{"compound": "Tl3AsSe3", "space_group": "R3m", "system": "+2.25% uniaxial strain along [1-100]", "method": "TPSS", "strain energy Es [meV atom⁻¹]": 0.412, "axial stress under uniaxial loading (tensile positive) [GPa]": 0.264}
{"compound": "InSbSSe2", "space_group": "P3m1", "system": "+1% uniaxial strain along [11-20]", "method": "HSE06+BSE", "median energy of optical transitions [eV]": 3.317}